First-principles data

GGA-PBEsol run on SrWO4 (space group C2/c, No. 15), Ti dopant on a W site, substitution level 1/4 (remark: doubtful: two programs disagree under PBEsol) finished: ΔE_sub = 3.11 eV
GGA-PBEsol run on K5PdO2I (space group P4/mmm), neutral I vacancy, 36-atom cell finished: total spin magnetic moment of the cell = 1 Bohr magnetons, largest local magnetic moment (spin contribution) = 0.011 Bohr magnetons
evGW0@r²SCAN run on ordered Mg0.5Cd0.5S (space group P-4m2, No. 115), neutral Cd-on-S antisite, 32-atom supercell finished: computed widest DOS gap near the Fermi level EF = 2.398 eV, computed occupied-unoccupied gap = 0.918 eV
r²SCAN run on BaYIn2 (space group P4/mmm, No. 123) finished: density of states within about 0.4 eV of the Fermi energy = 0.606 states/eV per atom